HSE06 hybrid DFT gives Nb on Hf's site near the interface of amorphous HfO2 on amorphous SiO2 (0.2 Å into the amorphous HfO2 from interface 2, at a site bonded to 7 O) (remark: one site in one model; this method missed its lab check) a transition level above valence band of amorphous HfO2 (+1/0) of 3.12 eV, a transition level below conduction band of amorphous HfO2 (+1/0) of 2.44 eV, a transition level above valence band of amorphous SiO2 (+1/0) of 3.58 eV and a transition level below conduction band of amorphous SiO2 (+1/0) of 3.89 eV.
r2SCAN meta-GGA gives a Ga atom (bonded to 4 O; 3.28 Å from the defect) at interstitial H (charge -1; as H on metal; nearest metals Ga at 1.5 Å, Ga at 3.3 Å, Zn at 3.3 Å, Ga at 3.3 Å and Ga at 3.4 Å) in amorphous Ga-Zn oxide (Ga:Zn = 2:1) (remark: not checked against measurements; a learned potential made the glass; usually not the lowest form at this charge; includes a lasting rearrangement of the glass; without the cell's charged background, about 0.2 eV higher per unit of positive charge; with the core hole its sign may differ) an initial-state Ga 1s binding-energy shift (relative to its element's mean in the defect-free film) of -0.30 eV and an initial-state Ga 1s binding-energy shift (relative to the same atom without the defect) of -0.01 eV.
HSE06 ΔSCF on r2SCAN+rVV10 geometries gives a surface Ga atom (bonded to 3 As, and to S of the adsorbate; 0.4 Å below the adsorbate-free surface's top heavy atom) beside intact adsorbed H2S on bare (110) face of GaAs (0.74 nm⁻² coverage) (remark: its lab check passed, but had no case like this) a core-level Ga 2p3/2 binding-energy shift (relative to the substrate's own line) of 0.13 eV.
r2SCAN+rVV10//rev-vdW-DF2 predicts that MoOCl3* → MoOCl2* + Cl* on Mo(321) (remark: the same calculation in rev-vdW-DF2 missed its lab check; it probably has a faster way to split; no saddle, as the path falls straight to the products) has an energy of the proposed path's top above the adsorbed reactant of 0.02 eV.
r2SCAN+rVV10//rev-vdW-DF2 gives HfHCl2/HfN(100) with mixed Hf/N termination (remark: the same calculation in rev-vdW-DF2 missed its lab check) a formation energy (against Hf(s), HCl(g) and H2(g)) of -5.55 eV.
r2SCAN meta-GGA predicts that one impact of a neutral 25 eV Ar atom on bare Si0.5Ge0.5(100)-p(2×2) with asymmetric dimers (incident along the normal, aimed at a point 0.1 Å from the highest Si atom, on a line that passes 0.10 Å from Si 0.9 Å below the top and 1.97 Å from Ge 3.1 Å below the top, slab at 0 K) (remark: not checked against measurements; not converged with the k-mesh; one trajectory, not a mean) has a lasting energy change (of the relaxed slab and whatever left it, at rest, over the untouched slab and the free projectile) of 6.15 eV.
RPBE on r2SCAN geometries gives dissolved Cr in cubic tungsten (W) [Pm-3n, cubic] (remark: the same calculation in r2SCAN missed its lab check on differences between solutes) an equilibrium activation energy of diffusion by vacancies, from its most stable site of 6.10 eV.
BEEF-vdW on rescaled rev-vdW-DF2 geometries predicts that penetration of atomic fluorine into the silicon-terminated (111) surface of NiSi2 (weakest-bound atom of a 9.8 atoms/nm² F adlayer (5 per supercell), from its preferred adsorption site to its preferred subsurface site in the top 2.58 Å, others still adsorbed) (remark: not checked against measurements; metastable, as a structure with another adatom moved lies lower; a lower minimum on the outer side makes the barrier from there higher; the saddle leads to a state with another adatom moved) has an overall barrier (without zero-point energy) of 2.24 eV.
RPBE gives a single Ge adatom on Zn(0001) (remark: the same calculation in r2SCAN+rVV10 missed its lab check on barriers) a hopping diffusion barrier in the easiest direction of 0.082 eV.
PBE0-D3(BJ) on r2SCAN+rVV10 geometries predicts that the reaction Si-O + CH3OH → Si-OCH3 + H-O of one molecule with one Si-O bond in B/P co-doped amorphous silica (3 B and 2 P per 14 Si, Si28B6P4O75 supercell) (at one 1.66 Å bond in a linkage with Si–O–P angle 123°, chosen for a low saddle-point energy, nearest neighbours 4 O for the attacked Si and 1 P plus 1 Si for the leaving O) (remark: the glass is a bond-switching model) has a theoretical gap of the cell at Γ (before the molecule comes) of 7.81 eV, a theoretical gap of the cell at Γ (with the molecule beside it, before it reacts) of 6.58 eV and a theoretical gap of the cell at Γ (in the product) of 7.65 eV.
PW6B95-D3(BJ)//ωB97X-D3(BJ) predicts that the product complex of the gas-phase protolysis Ir(acac)(CO)2 + PH3 → Ir(PH2)(CO)2 + Hacac (singlet; Hacac: acetylacetone (enol), acac: acetylacetonate) (remark: not checked against measurements) has an enthalpy at 298 K relative to the separated reactants of 22.7 kJ/mol.
ωB97X-D3(BJ) gives gaseous Mo(CO)5(SMe2)⁺ (doublet, cation of: pentacarbonyl(dimethyl sulfide)molybdenum) a zero-point energy of 3.248 eV.
DD-PBE0 on HSE06 geometries predicts that a C_N-Hf_Al pair in 2H-aluminum nitride (+1 charge state, S = 1/2, near-C3v symmetry) has a net spin on all the Al atoms of 0.03 electrons, a net spin on all the C atoms of 0.65 electrons, a net spin on all the Hf atoms of 0.13 electrons and a net spin on all the N atoms of 0.19 electrons.
DFT (PBEsol) predicts that the band of the C-N stretch of N bonded to C and Mo (mixed with the Mo-N stretch of N bonded to C and Mo; the higher in wavenumber of 2 such; one mode per cell) at the reacting site after the step N-H* + Mo(NtBu)2(NMe2)2 → N-Mo(NtBu)2(NMe2)* + HNMe2 on β-Si3N4(0001) with surface densities of 6.0 nm⁻² for NH2 and 6.0 nm⁻² for NH (cell covering 1.5 square nanometres) (remark: not checked against measurements; the product may have lower forms; rough, from few k-points) has an infrared intensity (per cell, summed over both in-plane directions) of 180 km/mol.
ωB97X-D3(BJ) gives the gas-phase oxidative addition Pt(CH3)2(COD) + N2H4 → Pt(CH3)2(NH2)2(COD) (cod: 1,5-cyclooctadiene) (remark: spin-contaminated) an activation entropy at 298 K and 1 bar (from separated reactants, singlet path) of -159.0 J/(mol K) and a zero-point contribution to the activation enthalpy (from separated reactants, singlet path) of -5.7 kJ/mol.
HSE06 hybrid DFT predicts that In-for-P substitution near the interface of pseudomorphic In0.5Ga0.5As on InP(001) (5.2 Å deep in InP, measured from interface 1, 4-fold coordinated by In) (remark: one site in one model; one charge is only metastable; not converged with the cell's size; this method missed its lab check) has a transition level above valence band of In0.5Ga0.5As (+2/+1) of -0.21 eV, a transition level below conduction band of In0.5Ga0.5As (+2/+1) of 0.72 eV, a transition level above valence band of InP (+2/+1) of 0.25 eV and a transition level below conduction band of InP (+2/+1) of 1.07 eV.
RPBE//r2SCAN+rVV10 predicts that the reaction NH3(g) + H* → NH2* + H2(g) (exchange with a surface group; the two bonds swap partners) at a surface Si atom on H-terminated 2×1 surface of 3C-SiC(001) (cell cross-section 1.52 nm² parallel to the surface) (remark: not checked against measurements) has an activation barrier (from the adsorbed state) of 1.75 eV, a transition-state energy (relative to the separated reactants) of 1.85 eV, a reverse barrier (from the adsorbed products) of 1.84 eV and an overall barrier (largest rise from any state to a later one, desorption included) of 1.85 eV.
r2SCAN-D4//ωB97X-D3(BJ) gives the protonolysis reaction WBr5(g) + N2H4(g) → W(NH2NH)Br4(g) + HBr(g) (remark: the same calculation in ωB97M-V missed its lab check on activation energies; strong spin-orbit coupling is left out) an activation enthalpy at 298 K (from separated reactants, doublet path) of -33.1 kJ/mol.
TASK predicts that interstitial O atom in the vicinity of the a-HfO2/a-InGa3Zn2O8 interface (0.7 Å from interface 1 in a-HfO2, bonded to 1 O for q = +2 and to 2 Hf + 2 Zn for q = -2) (remark: one site in one model; includes a wider rearrangement of the stack; not converged with the cell's size; the same calculation in HSE06 missed its lab check) has an effective correlation energy U (charge -1) of -0.58 eV.
PBEsol on HSE06 geometries predicts that a C_Al-La_Al pair in sapphire (aluminum oxide) (charge -2, spin 1/2, about C1 symmetry, nucleus: O with 4 Al at 1.84 to 1.99 Å, 2.37 Å from the atom with the most spin) has an isotropic ¹⁷O hyperfine coupling a of -22.0 MHz, an axial ¹⁷O hyperfine coupling b (A∥ = a + 2b) of -6.25 MHz, a quadrupole coupling eQVzz/h of ¹⁷O of 2.41 MHz and a net spin on the atom (in its Voronoi cell) of 0.039 electrons.
RPBE on r2SCAN geometries gives vacancy-assisted Bi migration in hexagonal molybdenum monocarbide (MoC) [P-6m2, hexagonal] (on the C sublattice, in a pair with one C vacancy) (remark: not checked against measurements) a solute-vacancy binding energy (positive if they attract) of 0.46 eV.
r2SCAN meta-GGA predicts that an O atom (bonded to 1 In, 1 Ga and 1 Zn; 3.25 Å from the defect) at an O vacancy holding two H (charge 0; as one H on metal and a hydroxyl; the missing O was bonded to 2 In and 1 Ga; nearest metals Ga at 1.9 Å, In at 2.3 Å, In at 2.5 Å, Zn at 3.2 Å and Zn at 3.8 Å) in amorphous phase of In-Ga-Zn-O with 5:1:6 cation stoichiometry (remark: such values missed their lab check; a learned potential made the glass; it may ionize in a larger cell) has a quadrupole coupling C_Q of ¹⁷O of 3.90 MHz and a field-gradient asymmetry η of 0.59.
HSE06 hybrid DFT gives Al_i in sinoite (disilicon dinitride oxide) (ground-state configuration along the migration path) (remark: not checked against measurements) a lowest principal value of the elastic dipole (positive if it expands the crystal) (charge +3, Fermi level at the valence band top) of -23.6 eV, a middle principal value of the elastic dipole (positive if it expands the crystal) (charge +3, Fermi level at the valence band top) of -21.1 eV and a highest principal value of the elastic dipole (positive if it expands the crystal) (charge +3, Fermi level at the valence band top) of -18.9 eV.
TASK on r2SCAN+rVV10 geometries predicts that the short-circuited Mo(110)/Pca2_1-Hf0.5Zr0.5O2(001)/Mo(110) heterostructure (8 cation planes thick, ordered alloy, bcc Mo strained to fit the film, single domain, polarization counted from cubic fluorite, with Si in place of all the outermost cations at its top interface, polarized away from the top interface) (remark: the same calculation in HSE06 missed its lab check) has an electron barrier (interface that the polarization points away from) of 1.95 eV.